Calculated properties

crystal & system & functional & remark & BE(Br 3d5/2) relative to the Fermi edge with single-line experimental calibration [eV] \\
\hline
pristine NiAl(110) & Br atom (bonded to Al and 2 Ni of the surface) of reacted HBr (split into Br (on Al and Ni) and H (on Ni)), surface coverage 1.08 nm⁻² & r2SCAN ΔSCF on r2SCAN+rVV10 geometries & its lab check passed, but had no case like this; other products may be lower & 69.23 \\